DFT results

formula, symmetry, method, result
cubic CuAlF₄, "P4̄3m, no. 215", mBJ, electron effective mass 0.68 m_0
Sr2Zn4Ga3Sn, P-4m2, PET-MAD-S 1.6 (machine-learned potential), C44 32.22 GPa; Voigt-Reuss-Hill Poisson ratio ν_VRH 0.262; longitudinal wave speed cL in a polycrystal 3.971 km s⁻¹; shear sound speed (polycrystalline) 2.254 km s⁻¹; elastic-constant Debye temperature TD 270.3 K